## Ca₂HfNbN₄ (P2/m)
DFT-PBEsol results
density of states within about 0.2 eV of the Fermi level: 0.212 states/eV per atom
shear modulus (Hill average): 146.5 GPa
Young's modulus (Hill average): 350.9 GPa
Poisson's ratio (Hill average): 0.198
longitudinal speed of sound in a polycrystal: 7.501 km/s
transverse speed of sound in a polycrystal: 4.605 km/s

## KSmTe₂ (R3̄m)
DFT-PBEsol results
formation energy: -1.28 eV/atom